First-principles data

a-InGaZnO₄, O atom (bonded to 4 Zn; to 1 Ga and 2 Zn without the defect; 3.58 Å from the defect) at an O vacancy (charge 0; the missing O was bonded to 2 Ga and 1 Zn; nearest metals Ga at 2.3 Å, Zn at 2.7 Å, Ga at 3.1 Å, Ga at 3.2 Å and Zn at 3.5 Å) | LAK on r2SCAN geometries (remark: such values missed their lab check; a learned potential made the glass; includes a lasting rearrangement of the glass) | quadrupole coupling C_Q of ¹⁷O 3.67 MHz